formula  symmetry  case  theory  frequency at which the normalised accumulated lattice thermal conductivity reaches 50% [1/cm]  frequency at which the normalised accumulated lattice thermal conductivity reaches 90% [1/cm]
Mg1 Sb2 Sr2  Cmc21, No. 36  T/K = 600  r²SCAN+rVV10  36  89
Cu1 Ho2 K1 Se4  Cmcm, No. 63  T/K = 600  r²SCAN+rVV10  36  85
Bi2 Ca2 Sr1  P-3m1, No. 164  T/K = 300  r²SCAN+rVV10  30  67
cubic Ti2C  -  T/K = 600  DFT-r2SCAN  118  205